LAK on r²SCAN geometries predicts that an In atom (bonded to 5 O; 3.75 Å from the defect) at an O vacancy holding one H (charge -1; as H on metal; the missing O was bonded to 2 Ga and 1 Zn; nearest metals Ga at 1.7 Å, Ga at 1.8 Å, Zn at 3.1 Å, Zn at 3.3 Å and In at 3.4 Å) in a-InGaZnO4 (low density, 5.24 g/cc) (remark: such values missed their lab check, which had only other elements; a learned potential made the glass; metals trap two of the electrons, and in HSE06 such forms are almost never as stable as charge +1) has a ¹¹⁵In nuclear quadrupole coupling constant (C_Q) of 90 MHz.